First-principles data

Si(100)-(2×1), with one NH2 and one H on each dimer, and every NH2 on the same side of the row, reaction N-H* + AlCl3 → N-AlCl2* + HCl (first ligand exchange), 1.18 nm² cell by transition-state theory on rev-vdW-DF2//r2SCAN+rVV10 (remark: r2SCAN+rVV10 missed its lab check on barriers; the products lie above the transition state; the saddle may be that of another motion) => log10 of the rate constant of crossing the barrier in s⁻¹ (from the adsorbed state, 100 °C) 2.8, log10 of the rate constant of crossing the barrier in s⁻¹ (from the adsorbed state, 200 °C) 5.1, log10 of the rate constant of crossing the barrier in s⁻¹ (from the adsorbed state, 300 °C) 6.6, log10 of the rate constant of crossing the barrier in s⁻¹ (from the adsorbed state, 400 °C) 7.7
bilayer of α-In2Se3-type In2Te3 (fourfold side down) in AbBcA CaAbC stacking, site letters run upward through the stack, cations lowercase and anions uppercase by optB86b-vdW (remark: not checked against measurements; rough, as the gap is nearly or fully closed; a layer's own planes slip at some shifts, so it may keep its form only by symmetry) => electrostatic potential step (vacuum above minus below) -1389.9 mV, interlayer shear mode of rigid layers 10.4 cm-1, interlayer breathing mode of rigid layers 19.1 cm-1
Ni(cyclo[CCHCHCHCH])* dissociation on Al-terminated NiAl(100) (forming Ni* + cyclo[CCHCHCHCH]*) by rev-vdW-DF2 (remark: the saddle has no imaginary mode on a rigid slab) => Ni-C distance in the transition state (breaking bond) 2.77 Å, net Bader charge on the adsorbate in the transition state -2.90 e, zero-point correction to the forward barrier 0.01 eV
monoclinic HfO2, In_Hf-Zr_Hf pair, charge +1, spin 1, about C1 symmetry, nucleus: Zr with 7 O at 2.04 to 2.22 Å, part of the defect, 2.15 Å from the atom with the most spin by r2SCAN on HSE06 geometries (remark: the isotropic part lacks core polarization; in a test radical the isotropic part was over 25% off the all-electron value) => axial ⁹¹Zr hyperfine coupling b (A∥ = a + 2b) -0.27 MHz
orthorhombic RhSi (Pnma), diffusion of interstitial Os, lattice parameters b < a < c by r²SCAN (remark: not checked against measurements) => migration barrier (along [010]) 1.60 eV, migration barrier (within the (001) plane) 2.48 eV, migration barrier (in all three dimensions) 2.54 eV, solution energy at the highest saddle (against bulk Os) 5.19 eV, energy of the true interstitial above the lowest form, where it takes a host atom's site 0.54 eV, migration barrier as a true interstitial, never resting on a host atom's site 1.83 eV
nonpolar orthorhombic Pbcn polymorph of HfO2 at cation fractions of 6.25% Al and 6.25% Nb, in-plane lattice fixed to the polar phase's (001) plane at -2% biaxial strain, most stable orientation of this phase, one Hf28Al2Nb2O64 special quasirandom structure by r²SCAN (remark: not checked against measurements) => theoretical band gap (counting any defect levels) 3.93 eV
Si(111)–Si3N4 interface, Si atom (bonded to 2 N at 1.76 to 1.79 Å and 2 Si at 2.32 to 2.52 Å; 1.1 Å from the defect's centre; 2.4 Å into the amorphous Si3N4 from the interface) at an N vacancy (charge -1; 2.2 Å into the amorphous Si3N4 from the interface) in a stack by PBEsol ΔSCF on HSE06 geometries (remark: atoms' shifts narrowly missed their lab check; one small model of the interface; the frozen core made Si's shifts 12% too large in test molecules) => core-level Si 2p binding-energy shift (relative to the same atom without the defect) -1.16 eV, initial-state part of the Si 2p shift (relative to the same atom without the defect) -0.58 eV, final-state (screening) part of the Si 2p shift (relative to the same atom without the defect) -0.58 eV
the gas-phase protolysis TiH2Cl2 + H2 → TiH3Cl + HCl by collision-limit rate theory on ωB97M-V//ωB97X-D3(BJ) (remark: this method missed its lab check on rates; no saddle was found, and the real rate may be far lower) => log10 of an upper bound on the rate constant in cm³ molecule⁻¹ s⁻¹ (100 °C, high-pressure limit) -34.9, log10 of an upper bound on the rate constant in cm³ molecule⁻¹ s⁻¹ (200 °C, high-pressure limit) -29.3, log10 of an upper bound on the rate constant in cm³ molecule⁻¹ s⁻¹ (300 °C, high-pressure limit) -25.6, log10 of an upper bound on the rate constant in cm³ molecule⁻¹ s⁻¹ (400 °C, high-pressure limit) -23.0
C-type Y2O3, F_O-Zr_Y pair, charge +1, spin 1/2, on the Y site with 6 O at a mean 2.28 Å, about C1 symmetry, nucleus: F with 3 Y at 2.29 to 2.42 Å, part of the defect, 2.81 Å from the atom with the most spin by r2SCAN on HSE06 geometries (remark: in a test radical the isotropic part was over 25% off the all-electron value) => isotropic ¹⁹F hyperfine coupling a 152 MHz, axial ¹⁹F hyperfine coupling b (A∥ = a + 2b) 13.8 MHz
β-Si3N4, Ta_i defect, M_tot = 3 μ_B at q = +2, M_tot = 2 μ_B at q = +1 by HISS (remark: this method missed its lab check) => transition level above valence band (+2/+1) 3.79 eV, transition level below conduction band (+2/+1) 2.84 eV
P vacancy near the interface between Al2O3 and In-terminated InP(001), 8.0 Å into the InP from interface 1, the upper cation-terminated (001) face of InP against Al2O3, site bonded to 4 In by HSE (remark: one site in one model; a metastable level; this method missed its lab check; includes rebonding) => vertical level above valence band of InP (charge 0 to -1) 1.57 eV, relaxation energy after the vertical transition (charge 0 to -1) 0.59 eV, vertical level above valence band of InP (charge -1 to 0) 0.52 eV, relaxation energy after the vertical transition (charge -1 to 0) 0.47 eV, mass-weighted displacement ΔQ between the charge states (0/-1) 13.1 amu^½ Å
indium zinc oxide (amorphous, 2 In per 1 Zn), Zn atom (bonded to 4 O at 1.92 to 2.02 Å), melt-quench model no. 5, without defects by HSE06 on r2SCAN geometries (remark: such values missed their lab check; a learned potential made the glass) => quadrupole coupling C_Q of ⁶⁷Zn 16.8 MHz